{"formula": "PtNiGe2", "sg": "P21/m", "case": "+1.5% biaxial strain in the (001) plane", "xc": "MACE-MPA-0 (machine-learned potential)", "energy relative to the unstrained structure [meV per atom]": 3.570, "mean in-plane stress σ∥ (positive = tensile) [GPa]": 2.479}
{"formula": "GaIn5As6", "sg": "Cm", "case": "(001) in-plane biaxial strain of +2.4%", "xc": "PBE", "energy relative to the unstrained structure [meV per atom]": 10.32, "mean in-plane stress σ∥ (positive = tensile) [GPa]": 2.350}
{"formula": "ordered Ge0.5Si0.5O2", "sg": "I4_1md", "case": "(001) in-plane biaxial strain of +1%", "xc": "PBE+D3(BJ)", "energy relative to the unstrained structure [meV per atom]": 2.047, "mean in-plane stress σ∥ (positive = tensile) [GPa]": 3.636}
{"formula": "ScInGa2O6", "sg": "P3m1", "case": "-0.5% biaxial strain in the (0001) plane", "xc": "PET-OMat-S+D3(BJ) (machine-learned potential)", "energy relative to the unstrained structure [meV per atom]": 0.679, "mean in-plane stress σ∥ (positive = tensile) [GPa]": -1.858}
{"formula": "MoWS2Se2", "case": "two-dimensional structure, biaxial in-plane strain ε = +0.8%", "xc": "PBEsol", "energy relative to the unstrained structure [meV per atom]": 1.668, "mean in-plane stress (σxx + σyy)/2 (negative in compression) [N/m]": 1.253}
{"formula": "Cu3Ti4YO12", "sg": "Im-3", "case": "+1.6% axial strain in the [111] direction", "xc": "CHGNet 0.3.0 (machine-learned potential)", "energy relative to the unstrained structure [meV per atom]": 1.332, "stress along the uniaxial loading direction (positive for tension) [GPa]": 2.596}
{"formula": "In2PBr", "case": "two-dimensional structure, biaxial in-plane strain ε = -1.2%", "xc": "PBEsol", "energy relative to the unstrained structure [meV per atom]": 2.258, "mean in-plane stress (σxx + σyy)/2 (negative in compression) [N/m]": -1.136}
{"formula": "CoPt2CrO4", "sg": "C2/m", "case": "(001) in-plane biaxial strain of -0.75%", "xc": "SevenNet-0 (machine-learned potential)", "remark": "doubtful: it relaxed to a cell whose proportions differ from the given one's by over 8%", "energy relative to the unstrained structure [meV per atom]": 0.908, "mean in-plane stress σ∥ (positive = tensile) [GPa]": -1.622}
{"formula": "ordered Sn0.5Si0.5O2", "sg": "Cmmm", "case": "sheared by +1.8% between the [100] and [001] axes", "xc": "CHGNet 0.3.0 (machine-learned potential)", "energy relative to the unstrained structure [meV per atom]": 1.304, "shearing stress [GPa]": 2.301}
{"formula": "rutile tin dioxide", "sg": "P4_2/mnm", "case": "(001) in-plane biaxial strain of -1.6%", "xc": "LDA", "energy relative to the unstrained structure [meV per atom]": 6.153, "mean in-plane stress σ∥ (positive = tensile) [GPa]": -5.366}
{"formula": "Sn3TiS5Se3", "sg": "P3m1", "case": "-2.4% axial strain in the [1-100] direction", "xc": "PET-OMAD-S+D3(BJ) (machine-learned potential)", "energy relative to the unstrained structure [meV per atom]": 4.268, "stress along the uniaxial loading direction (positive for tension) [GPa]": -2.712}
{"formula": "Sn2Au", "sg": "I4/mmm", "case": "(001) in-plane biaxial strain of -1.2%", "xc": "PBE", "energy relative to the unstrained structure [meV per atom]": 1.772, "mean in-plane stress σ∥ (positive = tensile) [GPa]": -1.032}
{"formula": "ordered W0.75Mo0.25O3", "sg": "P4", "case": "-1% axial strain in the [001] direction", "xc": "PBE", "energy relative to the unstrained structure [meV per atom]": 0.640, "stress along the uniaxial loading direction (positive for tension) [GPa]": -1.255}
{"formula": "FeNiO2", "sg": "P3m1", "case": "-1.2% biaxial strain in the (0001) plane", "xc": "SevenNet-0 (machine-learned potential)", "energy relative to the unstrained structure [meV per atom]": 2.275, "mean in-plane stress σ∥ (positive = tensile) [GPa]": -2.954}
{"formula": "CdHgZn2Te4", "sg": "R3m", "case": "+2.25% biaxial strain in the (0001) plane, other dimensions held", "xc": "PBEsol", "energy relative to the unstrained structure [meV per atom]": 9.144, "mean in-plane stress σ∥ (positive = tensile) [GPa]": 2.094}
{"formula": "Pt4GeSi3", "sg": "Cmc21", "case": "+0.5% biaxial strain in the (001) plane", "xc": "PET-OMAD-S (machine-learned potential)", "energy relative to the unstrained structure [meV per atom]": 0.525, "mean in-plane stress σ∥ (positive = tensile) [GPa]": 1.043}
{"formula": "BaCaTi2O6", "sg": "P4/mmm", "case": "-0.5% uniaxial strain along [110]", "xc": "rigid-ion Morse (force field)", "energy relative to the unstrained structure [meV per atom]": 0.245, "stress along the uniaxial loading direction (positive for tension) [GPa]": -1.307}
{"formula": "SnPb4Se5", "sg": "I4/mmm", "case": "(001) biaxial strain, ε∥ = +2.4%, ε⊥ = 0", "xc": "PBEsol", "energy relative to the unstrained structure [meV per atom]": 13.65, "mean in-plane stress σ∥ (positive = tensile) [GPa]": 3.077}
{"formula": "InAlPSb", "sg": "R3m", "case": "-1.2% biaxial strain in the (0001) plane", "xc": "PET-OMat-S (machine-learned potential)", "energy relative to the unstrained structure [meV per atom]": 2.198, "mean in-plane stress σ∥ (positive = tensile) [GPa]": -1.065}
{"formula": "ordered Hg0.25Zn0.75S", "sg": "P3m1", "case": "(10-10) in-plane biaxial strain of +2%", "xc": "PBEsol", "energy relative to the unstrained structure [meV per atom]": 5.934, "mean in-plane stress σ∥ (positive = tensile) [GPa]": 2.398}
{"formula": "MoWCd2O8", "sg": "P2", "case": "-2.4% axial strain in the [001] direction", "xc": "PBE", "energy relative to the unstrained structure [meV per atom]": 3.281, "stress along the uniaxial loading direction (positive for tension) [GPa]": -3.303}
{"formula": "Zn2Hg3SeTe4", "sg": "R3m", "case": "(0001) biaxial strain, ε∥ = -1.5%, ε⊥ = 0", "xc": "Stillinger-Weber (force field)", "energy relative to the unstrained structure [meV per atom]": 4.536, "mean in-plane stress σ∥ (positive = tensile) [GPa]": -1.611}
{"formula": "willemite-II silicon nitride", "case": "under uniaxial strain of +3% in the [001] direction, other dimensions fixed", "xc": "PBE", "energy relative to the unstrained structure [meV per atom]": 9.963, "stress along the uniaxial loading direction (positive for tension) [GPa]": 10.79}
{"formula": "WZrO5", "sg": "Pm", "case": "(001) in-plane biaxial strain of -1%", "xc": "PET-MAD-S 1.6 (machine-learned potential)", "energy relative to the unstrained structure [meV per atom]": 2.472, "mean in-plane stress σ∥ (positive = tensile) [GPa]": -2.993}